DFT results

With PET-OMAD-S (machine-learned potential), we obtain for MoO3 in Cmcm a bulk elastic modulus of 110 GPa.
With SevenNet-l3i5 (machine-learned potential), we obtain for the neutral S vacancy (site 4 of 4) in niobium tungsten molybdenum sulfide (NbWMo2S8) in Pmm2, no. 25 (24-atom cell, μ_i = μ_i(pure element)) (remark: doubtful: it includes the strain energy of another functional's geometry) a defect formation enthalpy ΔH_f of 2.1 eV.